First-principles data

[HSE06 hybrid DFT] Ag2ZnSnS4 (I-42m), Sn vacancy (remark: further charges may be stable): transition level above valence band (+2/-1) = 0.85 eV, transition level below conduction band (+2/-1) = 0.49 eV, transition level above valence band (-1/-2) = 0.92 eV, transition level below conduction band (-1/-2) = 0.42 eV
[r²SCAN with HSE06 band edges] magnesium tetraphosphide (MgP₄) (P2₁/c), Mg-site vacancy (V_Mg) (remark: further charges may be stable): transition level above valence band (0/-1) = 0.04 eV, transition level below conduction band (0/-1) = 1.16 eV, transition level above valence band (-1/-2) = 0.16 eV, transition level below conduction band (-1/-2) = 1.04 eV
[r²SCAN with HSE06 band edges] ordered Cd₀.₂Zn₀.₈O (I4̄m2), Cd-site Li (Li_Cd) (remark: further charges may be stable): transition level above valence band (0/-1) = 0.28 eV, transition level below conduction band (0/-1) = 1.60 eV
[r²SCAN with HSE06 band edges] Zn₂MoO₄(TeO₃) (P2₁), Te-site Tm (Tm_Te) (remark: 4f levels left out): transition level above valence band (+3/+2) = 0.63 eV, transition level below conduction band (+3/+2) = 4.17 eV, transition level above valence band (+2/+1) = 1.31 eV, transition level below conduction band (+2/+1) = 3.49 eV, transition level above valence band (0/-1) = 2.17 eV, transition level below conduction band (0/-1) = 2.63 eV